DFT (r2SCAN) run on Mn at the Cu/rock-salt TaN coincidence interface (Cu(111) ∥ TaN(111), Ta-terminated), interfacial solute density of one atom per 0.72 nm², 13:9 surface cells in coincidence at 13.9°, TaN side strained by -2.3% and -2.3% (remark: not checked against measurements; an idealized interface, with no sites tried inside the TaN; the partner has distorted; the conductor would break within itself first) finished: free-surface segregation energy from a substitutional site in bulk Cu (negative if bound) (solute on the Cu fracture surface) = -0.12 eV
PBEsol on rescaled r2SCAN geometries run on zirconium disilicide (ZrSi2) in No. 63, freestanding 1.73-nm-thick (010)-oriented thin film, 11 atomic layers, Si termination top and bottom, bulk-truncated d12(Si–Zr) = 2.14 Å (remark: not checked against measurements) finished: excess energy over the bulk crystal (0 K, surplus atoms referred to diamond Si) = 0.225 eV/atom, excess energy per nominal surface area (0 K, surplus atoms referred to diamond Si) = 1.90 J/m²
r2SCAN+rVV10 run on bare (111)-oriented Ir, band of the up-and-down vibration of H bonded to three Ir (one mode per cell) at the reacting site after the step SiHMe3 → SiMe3* + H*, cell area 1.0 nm² (remark: not checked against measurements; the product may have lower forms) finished: infrared intensity (per cell, field normal to the surface) = 0.0 km/mol
DFT (r2SCAN) run on amorphous Ga2O3 (a-Ga2O3), O atom (bonded to 3 Ga; 2.91 Å from the defect) at an O vacancy holding one H (charge +1; as H on metal; the missing O was bonded to 3 Ga; nearest metals Ga at 1.7 Å, Ga at 1.9 Å, Ga at 2.8 Å, Ga at 2.9 Å and Ga at 3.2 Å) (remark: not checked against measurements; a learned potential made the glass; without the cell's charged background, about 0.2 eV higher per unit of positive charge; with the core hole its sign may differ) finished: initial-state O 1s binding-energy shift (relative to its element's mean in the defect-free film) = -0.59 eV, initial-state O 1s binding-energy shift (relative to the same atom without the defect) = 0.01 eV
HISS run on V_O near an interface of Hf0.5Zr0.5O2/SiO2/Si(001), 2.1 Å into the amorphous SiO2 from interface 2, the first interface of SiO2 with Hf0.5Zr0.5O2, at a site bonded to 2 Si, Fermi level at the VBM of Si, against O2 molecules (remark: one site in one model; includes a wider rearrangement of the stack; not checked against measurements) finished: formation energy (charge +2) = 5.37 eV
hybrid DFT (HSE06) run on wurtzite aluminium nitride in No. 186, Ti substitutional on Al neighboring a Sc substitutional on Al (Ti_Al–Sc_Al), charge 0, spin 1/2, about Cs symmetry, nucleus: Sc with 4 N at 2.03 to 2.09 Å, part of the defect, 3.12 Å from the atom with the most spin (remark: transition-metal guests' couplings missed their lab check) finished: isotropic ⁴⁵Sc hyperfine coupling a = -5.77 MHz, axial ⁴⁵Sc hyperfine coupling b (A∥ = a + 2b) = 2.46 MHz
rev-vdW-DF2 run on CO adsorbed on Al-terminated γ-TiAl(110) precovered with 17.5 Al per nm², 1.37 nm² cell (remark: this method missed its lab check on clean surfaces) finished: adsorption energy (negative if bound) = -0.73 eV, change in adsorption energy from the clean surface (positive if weaker) = 0.87 eV
BEEF-vdW on rescaled rev-vdW-DF2 geometries run on S substituting for one Si atom at a depth of 2.6 Å in Si/Ti-terminated Ti5Si3(0001) (remark: the same calculation in rev-vdW-DF2 missed its lab check on pure metals) finished: substitution energy (S taken from gaseous H2S minus H2, Si returned to solid Si) = -0.52 eV
optB88-vdW//rev-vdW-DF2 run on CH3 adsorbed on Al/Ni-terminated NiAl(110) precovered with 3.0 (EtCp) per nm², 1.64 nm² cell (remark: the same calculation in rev-vdW-DF2 missed its lab check on clean surfaces; the clean surface's cell may differ in width) finished: change in adsorption energy from the clean surface (positive if weaker) = 0.01 eV
BEEF-vdW on rescaled rev-vdW-DF2 geometries run on atomic boron incorporated interstitially just below the Si-terminated (10-12) facet of NbSi2, areal boron concentration 1.0 nm⁻², lowest-energy configuration with the atom in the first 2.15 Å below the surface (remark: the same calculation in rev-vdW-DF2 missed its lab check on pure metals) finished: absorption energy (B taken from gaseous BH3 minus 3/2 H2, negative if exothermic) = -0.83 eV, energy relative to B on the surface = 0.18 eV
PBE0-D3(BJ)//ωB97X-D3(BJ) run on the reactant complex of the gas-phase protolysis Cu(P(CH3)3)Cp + HCOOH → Cu(P(CH3)3)(HCOO) + CpH, singlet (remark: not checked against measurements) finished: enthalpy at 298 K relative to the separated reactants = -34.9 kJ/mol
DFT (r2SCAN) run on hexagonal La2O3 in P-3m1, Ge on La's site next to Si on La's site, charge 0 finished: Bader charge of O (one atom 4.0 Å from the defect's centre) = -1.40 e, Bader charge of O (one atom 4.4 Å from the defect's centre) = -1.39 e, Bader charge of O (one atom 4.5 Å from the defect's centre) = -1.40 e, Bader charge of O (one atom 4.7 Å from the defect's centre) = -1.37 e, Bader charge of La (mean over 2 atoms 4.8 Å from the defect's centre) = 2.09 e, Bader charge of O (one atom 5.6 Å from the defect's centre) = -1.40 e
r2SCAN+rVV10 run on polar orthorhombic Hf0.75Zr0.25O2 (space group 29) with cation-site Mg at 3.12% and compensating O vacancies on 1.56% of the O sublattice, zero stress, one Hf23Zr8MgO63 SQS supercell, coherent switching, oxygen moving across the cation planes, Pbcm pathway finished: mean travel of the anions relative to the cations = 0.699 Å, effective charge of an anion over its travel = -2.01 e
RPBE//rev-vdW-DF2 run on adsorbed SiH2Cl2 on CoSi(100) (mixed Co/Si termination, PF3 precoverage 4.3 nm⁻²), surface cell area 1.17 nm² (remark: the same calculation in rev-vdW-DF2 missed its lab check on clean surfaces) finished: adsorption energy (negative if bound) = 0.59 eV
DFT-PBEsol run on isolated Ru adatom at the B-type step (triangular microfacet) on Os(0001) (remark: the same calculation in r2SCAN+rVV10 missed its lab check on barriers; functionals disagree on its spin) finished: hopping barrier on the upper terrace = 0.700 eV, hopping barrier along the step's foot = 0.706 eV, barrier for descending the step by a hop, from its upper edge = 0.483 eV, Ehrlich-Schwoebel barrier by a hop (descent saddle less terrace saddle) = -0.070 eV
HSE06-D3(BJ)//r2SCAN+rVV10 run on Si(001)-(2×1) with H on the surrounding sites and one subsurface Ga atom right under the reaction site, reaction B2H6(g) → BH3* + BH3(g) (dissociative adsorption) at the two atoms of one dimer (bare Si and bare Si), 2.36 nm² surface cell (remark: r2SCAN+rVV10 missed its lab check on barriers; a lower path may exist; no saddle was found; the path ends above the lowest product, and the step's own rise may be far lower) finished: overall barrier (largest rise from any state to a later one, desorption included) = 1.66 eV
DFT (r2SCAN) run on Cl solute atom in the [001]-tilt Σ5 (310) symmetric grain boundary of bcc W, solute at the most compressed W site of the GB, 1 atom per 0.79 nm² (remark: this method missed its lab check) finished: segregation energy from a substitutional site in bulk W (negative if bound) = -0.61 eV
LC-ωPBE-D3(BJ)/SMD//B3LYP-D4 run on aqueous OH⁻-induced Ge–Ge bond cleavage in Ge(OGeH3)(GeH3)2–GeH3, a cluster model for germanium beneath its native oxide, direct reaction in 1 M etchant without forming an adduct, 3 extra explicit solvent waters (remark: this method missed its lab check; ωB97M-V's barriers for Ge and SiGe are far above those from measured etch rates) finished: Gibbs energy barrier at 25 °C (largest rise from the reactants or any minimum reached first) = 94.5 kJ/mol, log10 of the Eyring rate per bond in s⁻¹ (25 °C, 1 mol/L of etchant) = -3.8
r2SCAN+rVV10 run on polar orthorhombic HfO2 (space group 29) with cation-site Mg at 3.12% and compensating O vacancies on 1.56% of the O sublattice, biaxially strained (+2%) (001) film, single Hf31MgO63 SQS, coherent polarization reversal, O-crossing path through Pbcm (cation planes traversed) finished: mean travel of the anions relative to the cations = 0.729 Å, effective charge of an anion over its travel = -2.06 e
PBEsol ΔSCF on r2SCAN+rVV10 geometries run on dried amorphous SiO2, with strained, exposed Si and 1.4 free OH per nm², N atom (bonded to 2 C and Zr; one of 2 alike) of intact adsorbed Zr(NMe2)4, coverage 0.69 per nm² (remark: its lab check passed, but had no case like this; one small patch, and a learned potential made the glass; the surface is metastable, as it has a lower form) finished: core-level N 1s binding energy (from the vacuum level of the adsorbate-free surface, calibrated to one measured line) = 404.49 eV
r2SCAN+rVV10 run on otherwise H-covered Ge(110), reaction PCl3(g) → PCl2* + Cl* (dissociative adsorption) at two bonded surface atoms (bare Ge and bare Ge), 1.36 nm² cell finished: length of the new P-Ge bond in the product = 2.41 Å, length of the new Cl-Ge bond in the product = 2.20 Å
DFT (r2SCAN) run on amorphous multicomponent oxide with In, Ga and Zn cations in a mole ratio of 3:1:1, In atom (bonded to 5 O; 3.82 Å from the defect) at an O vacancy (charge +2; the missing O was bonded to 2 In and 2 Zn; nearest metals Zn at 2.1 Å, In at 2.2 Å, In at 2.4 Å, Zn at 3.1 Å and In at 3.8 Å) (remark: such values missed their lab check, which had only other elements; a learned potential made the glass) finished: quadrupole coupling C_Q of ¹¹⁵In = 256 MHz, field-gradient asymmetry η = 0.48
PBEsol on r2SCAN+rVV10 geometries run on VN(001)/w-Al0.67Sc0.33N(0001)/VN(001) heterostructure under short-circuit boundary conditions, film thickness 8 cation planes, less abundant cation ordered in zigzag chains, rock-salt-structured VN strained in-plane to match the film, atomically sharp interfaces, single-domain state (remark: not checked against measurements; sensitive to spin) finished: out-of-plane electric field in the film (negative if it opposes the polarization) = -3.8 MV/cm
r2SCAN+rVV10 run on HfF4(100) surface, ligand transfer F* + BF2Cl → Cl* + BF3, which hands Cl to a top Hf atom (originally bonded to 6 F), 1.52 nm² surface cell (remark: this method missed its lab check on barriers) finished: activation barrier (from the adsorbed state) = 0.14 eV, transition-state energy (relative to the separated reactants) = -0.75 eV, reverse barrier (from the adsorbed products) = 0.02 eV
binary-encounter-Bethe (BEB) theory on G0W0 levels//ωB97X-D3(BJ) run on gaseous Mn(CO)5, name: pentacarbonylmanganese (remark: not checked against measurements) finished: total electron-impact ionization cross section at 50 eV = 16.1 Å², total electron-impact ionization cross section at 70 eV = 18.1 Å², total electron-impact ionization cross section at 100 eV = 18.7 Å², total electron-impact ionization cross section at 200 eV = 16.4 Å², total electron-impact ionization cross section at 500 eV = 10.4 Å², total electron-impact ionization cross section at 1000 eV = 6.54 Å²
RPBE on r2SCAN geometries run on tungsten mononitride (WN) in No. 221, vanadium substitutional on W (remark: not checked against measurements) finished: solution energy (against bulk V and bulk W) = -0.63 eV
r2SCAN+rVV10 run on bare Pd(111), surface Pd atom (bonded to 2 H and 9 Pd; 0.1 Å above the adsorbate-free surface's top heavy atom) beside reacted H2 (split into 2 × H (on Pd)), coverage 0.95 per nm² (remark: other products may be lower) finished: shortest bond length Pd-H = 1.80 Å, longest bond length Pd-H = 1.82 Å, shortest bond length Pd-Pd = 2.75 Å, longest bond length Pd-Pd = 2.82 Å
RPBE on r2SCAN geometries run on V substituting for Ru in amorphous Ru46W28N26, mean value over the sites sampled (remark: not checked against measurements; a learned potential made the glass; other atoms move most in some hops; some hops don't start from their lowest state; some hops differ from the host atom's; only 2 sites gave a value; sites were chosen for an easy hop of the host's atom) finished: activation energy of the vacancy hop relative to Ru's own (barrier difference less binding) = -0.57 eV
DFT (LDA) run on rock-salt MgO:Ge with 1 Ge_Mg and 1 Mg vacancy in 16 formula units, zero-stress geometry in I4/mmm, lowest-energy atomic arrangement found, axes chosen so that apc ≤ bpc ≤ cpc (remark: the same calculation in PBEsol on the r2SCAN+rVV10 structure missed its lab check) finished: optical permittivity along a = 3.18, optical permittivity along b = 3.18, optical permittivity along c = 3.15
PBEsol on r2SCAN geometries run on moly disilicide (MoSi2) in No. 139, Fe diffusing by the vacancy mechanism, substituting for Mo, as a complex with a vacant Mo site (remark: not checked against measurements; may not be converged with the cell's size) finished: solute-vacancy binding energy (positive if they attract) = 0.08 eV
DD-r2SCAN run on 3C-carborundum, Cr substitutional on Si (Cr_Si), spin state with total moment 1 μB for defect charge +1 and 2 μB for defect charge 0 (remark: such values missed their lab check) finished: vertical emission energy if radiative (electron capture at charge +1) = 2.04 eV, vertical photoionization energy (hole release from charge +1) = 0.56 eV
r2SCAN + Landauer transport run on Cl at the (10-13)[1-210] symmetric tilt grain boundary in hcp Ru, substituting for Ru, 1.5 solute atoms per nm² (remark: this method missed its lab check on pure metals' clean boundaries; may not be converged) finished: specific resistance added to the clean boundary's = 0.099 fΩ m², specific resistance = 0.418 fΩ m², mean electron reflection probability = 42.4 %, Landauer conductance per area = 1.015 ×10¹⁵ S/m²